First-principles data

Task: estimate the r2SCAN result for PdO2 (P-3m1).
Answer: formation energy from the elements -0.43 eV per atom

Q: What does r2SCAN+rVV10 give for Y2MoO7 (P21/c)?
A: The formation energy from the elements is -2.85 eV per atom.

Task: estimate the r2SCAN result for Na2W4O13 (P-1).
Answer: formation energy from the elements -2.27 eV per atom

Q: What does r2SCAN give for Zn2WO5 (#14)?
A: The formation energy from the elements is -1.92 eV per atom.

Measurements on K2SiO3 (phase not stated) find a formation enthalpy of -2.6741 eV/atom (single crystal, 298.15 K, HF solution calorimetry).
Q: What does r2SCAN give for K2SiO3 (#63)?
A: The formation energy from the elements is -2.52 eV per atom.

Q: What does r2SCAN give for Cs2K7Ti4HF26 (#8)?
A: The formation energy from the elements is -3.38 eV per atom.

Q: What does r2SCAN give for YFe10Ge2 (#71)?
A: The formation energy from the elements is -0.12 eV per atom.

Q: What does r2SCAN+U+rVV10 give for LiV4OF15 (Amm2)?
A: The formation energy from the elements is -2.93 eV per atom.